rev-vdW-DF2//r2SCAN+rVV10 run on 2×2 adatom structure of clean Ge(111), neutral N atom on Ge's site, 1.66 nm² simulation cell (remark: r2SCAN+rVV10 missed its lab check; may include the trapping of the dopant's carrier) finished: segregation energy from layer 6 to a threefold site in the outermost layer, negative if favored = -1.24 eV, segregation energy from the 6th to the 3rd atomic layer, negative if favorable = -0.70 eV